First-principles data

We ran DFT-HSE06 on BaZnCd3 [I4mm] and found that its computed band gap is 0.00 eV. When KBa2BiO5 [Immm, #71] ((010) biaxial strain, ε = -1%) is calculated with DFT-HSE06, the computed band gap is 3.03 eV. We ran RS-DDH on Na4AuBr2Cl [P2/m, #10] and found that its computed band gap is 3.83 eV. When Nb2Se5 [C2/c, #15] is calculated with HSE12s, the computed band gap is 0.28 eV. When cubic CdS [F-43m, #216] ((110) biaxial strain, ε = -0.5%) is calculated with DFT-HSE06, the computed band gap is 1.90 eV. In the lab, unstrained CdS (zincblende, F-43m) shows a band gap of 2.4 eV (300 K, direct). When Ge2SiN4 [Imma, #74] (-2.25% biaxial strain parallel to (001), zero out-of-plane strain) is calculated with DFT-HSE06, the computed band gap is 3.76 eV. When MgHgZn2Te4 [P3m1] is calculated with WC, the computed band gap is 0.37 eV. We ran DFT-PBEsol on La2NiCu3 [Pmm2, #25] and found that its computed band gap is 0.00 eV. We ran DFT-r2SCAN on TaNbN [P31m, #157] and found that its computed band gap is 0.00 eV. We ran evGW@r2SCAN on Rb2NaLiSe2 [P-4m2, #115] and found that its computed band gap is 4.57 eV. We ran M06-SX on Zn2SnSe3S [Cm, #8] and found that its computed band gap is 2.46 eV. When Rb2BaMgSb2 [P-4m2] is calculated with DFT-PBEsol, the computed band gap is 0.55 eV. We ran DFT-HSE06 on RbCuTe [P63/mmc, #194] and found that its computed band gap is 1.53 eV. We ran DFT-HSE06 on Zn2Ge2P3Sb [C2, #5] and found that its computed band gap is 1.45 eV. We ran CAM-B3LYP on GeZr2O6 [Cm] (on the lattice of HfZr2O6) and found that its computed band gap is 7.18 eV. We ran DD-r2SCANH on SrZn2F6 [C2/m] (+2.4% biaxial strain in the (001) plane) and found that its computed band gap is 10.55 eV.